Calculated properties

## t-ZrO2 (112) slab in vacuum (P42/nmc, 8 cation layers), indexed on a 3.6 × 3.6 × 5.2 Å cell, with 1 H2O taken up on each face per 37 Å² cell
LDA on r²SCAN+rVV10 geometries results
remark: the same calculation in r2SCAN+rVV10 missed its lab check; the bare film is only metastable; it may have no barrier to the lower form; only metastable
energy change from the bare film (per H2O taken up, negative if favorable): -2.468 eV

## Pca2_1 Hf0.5Zr0.5O2 (100) slab in vacuum (6 cation layers), polar axis c, Hf and Zr in alternate planes, with 2 HCl taken up on each face per 26 Å² cell
LDA on r²SCAN+rVV10 geometries results
remark: not checked against measurements; the bare film is only metastable
energy change from the bare film (per HCl taken up, negative if favorable): -1.755 eV

## freestanding HfO2 membrane with (111) faces and 5 cation layers, derived from the centrosymmetric Pbcn polymorph, indexed on a 4.9 × 5.7 × 5.2 Å cell, with 1 HF taken up on each face per 48 Å² cell
LDA on r²SCAN+rVV10 geometries results
remark: not checked against measurements; the bare film is only metastable; it may have no barrier to the lower form; only metastable
energy change from the bare film (per HF taken up, negative if favorable): -2.752 eV